Simulation summary

am-InGaZnO₄, O atom (bonded to 1 In, 1 Ga and 2 Zn; 3.45 Å from the defect) at an O vacancy (charge 0; the missing O was bonded to 1 In, 1 Ga and 1 Zn; nearest metals In at 1.4 Å, Ga at 1.6 Å, Zn at 2.3 Å, Zn at 2.8 Å and Zn at 3.0 Å)
functional: LAK on r2SCAN geometries
remark: such values missed their lab check; a learned potential made the glass
quadrupole coupling C_Q of ¹⁷O: 2.90 MHz

butanal adsorbed on amorphous SiO2 with 4.1 F per nm², coverage 0.69 per nm², reacted: its O on 1 Si, 1 of its C on 1 O, inserted into a surface bond, and in the surface 1 Si-O bond opened
functional: HSE06-D3//r2SCAN+rVV10
remark: not checked against measurements; one small patch, and a learned potential made the glass; the surface is metastable, as it has a lower form; other products may be lower
reactive adsorption energy from the gas (negative if exothermic): -1.27 eV